Q: What does r2SCAN give for the (H$_{i}$–N$_{C}$) defect complex in carbon (space group Fd$\bar{3}$m, No. 227) (charge +1, C3v symmetry, atom: the defect's H, with 1 N and 1 C as neighbours)?
A: The highest single-atom vibrational wavenumber with all other atoms frozen is 2569 cm⁻¹, the Einstein wavenumber along the intermediate principal axis (all other atoms fixed) is 1119 cm⁻¹ and the ν̃_E (softest axis, all other atoms fixed) is 1114 cm⁻¹.

Q: What does r2SCAN give for the point defect Se$_{O}$ in monoclinic zirconia (on the O site with 3 Zr neighbours at a mean 2.09 Å, net spin 0 μB at charge +4 and 1 μB at charge +3, in a metastable form at charge +4) (remark: it has rearranged away from the named sites; one charge is never the lowest (negative U))?
A: The mass-weighted displacement ΔQ between charge states +4 and +3 is 4.64 amu^½ Å and the largest atom displacement on changing charge state, +4/+3 is 0.49 angstrom.

Q: What does rev-vdW-DF2 give for F migration at Ir(111) (toward the bulk) (the most weakly bound atom of an adsorbed layer of 10.3 F atoms/nm² (6 per cell), with the others left on the surface, from its most stable site on the surface to that 2.15 to 4.3 Å deep) (remark: not checked against measurements; rough, as the saddle is mainly a motion of other atoms; the saddle leads to a state with a displaced host atom)?
A: The barrier zero-point correction ΔZPE is -0.01 eV.

Q: What does LAK on r²SCAN geometries give for a Zn atom (neighbours O at 1.89, 2.00 and 2.07 Å; H at 1.56 Å; nearest metal Zn at 2.71 Å; 1.56 Å from the defect) at an O vacancy holding one H (charge -1; as H on metal; the missing O was bonded to 2 In and 1 Zn; nearest metals In at 1.8 Å, In at 1.9 Å, Zn at 2.2 Å, Ga at 3.3 Å and Zn at 3.5 Å) in a-InGaZnO$_4$ cooled at a rate of 3 × 10¹² K/s (remark: such values missed their lab check; a learned potential made the glass; it may ionize in a larger cell; metals trap two of the electrons, and in HSE06 such forms are almost never as stable as charge +1; the sign means little, as η is near 1)?
A: The ⁶⁷Zn NQCC (C_Q) is -20.1 MHz and the electric field gradient asymmetry parameter is 0.92.

Q: What does PBEsol ΔSCF on r²SCAN+rVV10 geometries give for a surface O atom (bonded to H and Si, and to Hf of the adsorbate; donating an H bond to O; 2.7 Å below the adsorbate-free surface's top heavy atom; one of 2 alike) beside intact adsorbed HfBr4 on amorphous SiO2 with 2.1 OSiMe3 and 2.1 OH per nm² (coverage 0.69 per nm²) (remark: its lab check passed, but had no case like this; one small patch, and a learned potential made the glass; the surface is metastable, as it has a lower form)?
A: The O 1s core-level binding energy (CLBE, from the surface's pre-adsorption vacuum level, aligned to one measured peak) is 538.03 eV and the O 1s chemical shift referenced to the substrate's own O 1s line is 0.48 eV.

Task: estimate the LAK on r²SCAN geometries result for an In atom (bonded to 6 O at 2.10 to 2.33 Å) in amorphous In-Ga-Zn oxide (In:Ga:Zn = 10:1:1) (defect-free, quenched sample 5) (remark: such values missed their lab check, which had only other elements; a learned potential made the glass).
Answer: C_Q (e²qQ/h) of ¹¹⁵In -100 MHz

Q: What does HSE06-D3//r²SCAN+rVV10 give for RuCp2 adsorbed on fluorinated α-Al2O3(0001), with 5.1 terminal F and 5.1 bridging F per nm² (coverage 0.73 per nm², intact) (remark: not checked against measurements; a bond of the surface opens)?
A: The E$_{ads}$ (negative for stable adsorption) is -1.14 eV.

Task: estimate the r²SCAN+rVV10 result for wurtzite AlN co-doped with Zn (8.33% of cation sites) and Ti (8.33% of cation sites) ((0001) film at +3% biaxial strain, one quasi-random Al40Zn4Ti4N48 cell, uniform polarization reversal through the layered hexagonal structure) (remark: not checked against measurements).
Answer: polarization switching barrier 160.8 meV per formula unit, reaction energy of polarization switching, E$_{final}$ − E$_{initial}$, without dopant rearrangement 2.8 meV per formula unit and half of the polarisation reversal 2P_s along the c-axis 115.2 μC cm⁻²

Task: estimate the HSE06 ΔSCF on r²SCAN+rVV10 geometries result for a Mo atom (bonded to 4 N, and to 2 O of the surface) of intact adsorbed Mo(NtBu)2(NMe2)2 on hydroxylated m-HfO$_2$($\bar{1}$11) slab with 2.3 singly coordinated and 2.3 bridge-bonded OH groups per nm² of surface (coverage 0.57 per nm²) (remark: not checked against measurements; less sure for a transition metal in a compound).
Answer: core-level Mo 3d5/2 binding-energy shift (relative to Mo bonded to 4 N in gaseous Mo(NtBu)2(NMe2)2) 0.17 eV

Task: estimate the PBEsol on HSE06 geometries result for the (Zn$_{Sn}$–Ta$_{Sn}$) defect complex in rutile tin dioxide (space group P4$_2$/mnm, No. 136) (charge +1, spin 1, about C1 symmetry, nucleus: Zn with 4 O at 1.94 to 2.22 Å, part of the defect, 2.31 Å from the atom with the most spin) (remark: not a gapped ground state in this method; the isotropic part lacks core polarization).
Answer: isotropic hyperfine coupling constant of ⁶⁷Zn -8.16 MHz and axial component (A∥ − A$_{iso}$)/2 of the ⁶⁷Zn hyperfine tensor 1.04 MHz

Q: What does B3LYP-D4/C-PCM give for the second intermediate of Si-Si bond cleavage by HF$_2$⁻ in water, computed on the SiF$_3$-SiH(SiH$_3$)$_2$ cluster model of silicon (3 further explicit waters, etchant at 1 mol/L, associative path; at this point: adduct)?
A: The Si–Si_LG distance (LG: leaving group) is 2.404 angstrom.

Task: estimate the r²SCAN ΔSCF on r²SCAN+rVV10 geometries result for a Hf atom (bonded to 4 N, and to 2 Ge of the surface) of intact adsorbed Hf(NMe2)4 on adsorbate-free Ge(100) with buckled Ge-Ge dimers in a p(2×2) arrangement (coverage 0.78 per nm²) (remark: not checked against measurements; less sure, as electrons probably drifted into a level that the hole pulls down; less sure for a transition metal in a compound).
Answer: Hf 4f7/2 binding energy shift relative to Hf bonded to 4 N in gas-phase Hf(NMe2)4 0.85 eV and final-state (screening) contribution to the Hf 4f7/2 core-level shift relative to Hf bonded to 4 N in gaseous Hf(NMe2)4 -1.93 eV